First-principles data

BaAuIn5 in P4/mmm was studied in MACE-MPA-0 (machine-learned potential), where its formation energy per atom equals -0.28 eV per atom. In6PSb3As2 in C2 was studied in AM05 (remark: doubtful: it includes the strain energy of another functional's geometry), where its formation energy per atom equals -0.14 eV per atom. Lu2NiZn in Amm2 was studied in r²SCAN+rVV10, where its formation energy per atom equals -0.38 eV per atom. Fe4Ga3 in I4/mmm was studied in BLYP (remark: doubtful: it includes the strain energy of another functional's geometry), where its formation energy per atom equals 0.04 eV per atom. Within OFR2, Ta2SiC in P6_3/mmc is found to have a formation energy per atom of -0.57 eV per atom. kesterite Ag2ZnSnTe4 was studied in r2SCAN meta-GGA, where its formation energy per atom equals -0.27 eV per atom. Ba2MgSbO6 in Fm-3m was studied in vdW-DF2, where its formation energy per atom equals -2.56 eV per atom. TiRhCuSi2 in I-4m2 was studied in HSE06 hybrid DFT (remark: doubtful: it includes the strain energy of another functional's geometry), where its formation energy per atom equals -0.63 eV per atom. LiInS2 in R-3m was studied in DFT (PBEsol), where its formation energy per atom equals -0.94 eV per atom. Nb2VSi2 in P4/mbm was studied in AM05+SOC (remark: doubtful: it includes the strain energy of another functional's geometry), where its formation energy per atom equals -0.69 eV per atom. MnFeAl2 in P4/mmm was studied in DFT (PBEsol), where its formation energy per atom equals -0.30 eV per atom. Within DFT (PBEsol), CaCu3B in P-6m2 is found to have a formation energy per atom of 0.15 eV per atom. BaCuIn5 in P4/mmm was studied in HSE06 hybrid DFT, where its formation energy per atom equals -0.18 eV per atom. Within r2SCAN meta-GGA, Zn2Sn2GeO8 in C2 is found to have a formation energy per atom of -1.69 eV per atom. Within HSE06 hybrid DFT, ZnPb3S2Se2 in Pmm2 is found to have a formation energy per atom of -0.53 eV per atom. RuCuP in F-43m was studied in HSE06 hybrid DFT, where its formation energy per atom equals -0.30 eV per atom.